Calculated properties

wurtzite-derived MoZn3N4, As_N center (site 2 of 3), 1 of 16 replaced
functional: HSE06
calculated largest eigenvalue gap in the neighborhood of the Fermi level: 2.247 eV
calculated energy gap between occupied and unoccupied states: 2.247 eV

tetragonal CdAgCsTe2 (space group I-4m2, tetragonal)
functional: HSE06
calculated largest eigenvalue gap in the neighborhood of the Fermi level: 1.806 eV
calculated energy gap between occupied and unoccupied states: 1.806 eV

monoclinic PtNiLa2O6 (space group C2/m, monoclinic)
functional: HSEsol
remark: not the ground state
calculated largest eigenvalue gap in the neighborhood of the Fermi level: 3.289 eV
calculated energy gap between occupied and unoccupied states: 3.289 eV
maximum local spin moment: 1.715 μ_B

rhombohedral ZnLaSbS (space group R-3m, rhombohedral)
functional: revPBE0+SOC
calculated largest eigenvalue gap in the neighborhood of the Fermi level: 0.774 eV
calculated energy gap between occupied and unoccupied states: 0.774 eV

tetragonal AgLa5Te8 (space group I-4, tetragonal)
functional: r2SCAN
calculated largest eigenvalue gap in the neighborhood of the Fermi level: 1.357 eV
calculated energy gap between occupied and unoccupied states: 1.357 eV

GdNiBi (space group F-43m), neutral O interstitial, 24-atom cell
functional: HSE06
calculated largest eigenvalue gap in the neighborhood of the Fermi level: 0.273 eV
calculated energy gap between occupied and unoccupied states: 0.273 eV
total magnetization of the cell: 56 μ_B
maximum local spin moment: 7.097 μ_B

AgCd2GaS2Se2 (space group Pm), neutral Cd vacancy (site 2 of 2), 32-atom cell
functional: B3PW91
calculated largest eigenvalue gap in the neighborhood of the Fermi level: 0.497 eV

triclinic Hg2Cd5Se7 (space group P1, triclinic), Hg_Se^{0} center (site 5 of 7), cell size N_atoms = 28
functional: HSE06
calculated largest eigenvalue gap in the neighborhood of the Fermi level: 0.566 eV
calculated energy gap between occupied and unoccupied states: 0.395 eV

monoclinic Be2Cl3I (space group Cm, monoclinic), Ga_Be center, 1 of 12 replaced
functional: HISS
calculated largest eigenvalue gap in the neighborhood of the Fermi level: 2.639 eV
calculated energy gap between occupied and unoccupied states: 1.772 eV
total magnetization of the cell: 1 μ_B
maximum local spin moment: 0.336 μ_B

trigonal Sn2Ge2SSe7 (space group P3m1, trigonal), Ge_Se^{0} center (site 1 of 7), cell size N_atoms = 36
functional: r²SCAN0
remark: doubtful: a label or description may not fit the structure that was computed
calculated largest eigenvalue gap in the neighborhood of the Fermi level: 0.886 eV
calculated energy gap between occupied and unoccupied states: 0.886 eV

triclinic Cd2MgSeTe2 (space group P1, triclinic), I_Se center (next to 2 Cd and 2 Mg), 1 of 6 replaced
functional: HSE06
calculated largest eigenvalue gap in the neighborhood of the Fermi level: 1.725 eV
calculated energy gap between occupied and unoccupied states: 0.000 eV

rhombohedral TaLa2KO6 (space group R3, rhombohedral), Mo_Ta center, 1 of 4 replaced
functional: HSE06
calculated largest eigenvalue gap in the neighborhood of the Fermi level: 2.285 eV
calculated energy gap between occupied and unoccupied states: 1.827 eV
total magnetization of the cell: 1 μ_B
maximum local spin moment: 0.586 μ_B

4H-zinc sulphide, Ca_Zn center (site 2 of 2), 1 of 16 replaced
functional: DSH
calculated largest eigenvalue gap in the neighborhood of the Fermi level: 3.946 eV
calculated energy gap between occupied and unoccupied states: 3.946 eV
measured: undoped ZnS (4H, P63mc): band gap 3.85 eV

tetragonal AlGaIn2N4 (space group P-42m, tetragonal), Sn_Ga center, 1 of 4 replaced
functional: LDA
calculated largest eigenvalue gap in the neighborhood of the Fermi level: 0.652 eV
calculated energy gap between occupied and unoccupied states: 0.000 eV

KNiRhCl6 (space group P312)
functional: WC
calculated largest eigenvalue gap in the neighborhood of the Fermi level: 1.295 eV
calculated energy gap between occupied and unoccupied states: 1.295 eV

orthorhombic CuMgAs (space group Pnma, orthorhombic)
functional: HSE06
calculated largest eigenvalue gap in the neighborhood of the Fermi level: 0.476 eV
calculated energy gap between occupied and unoccupied states: 0.476 eV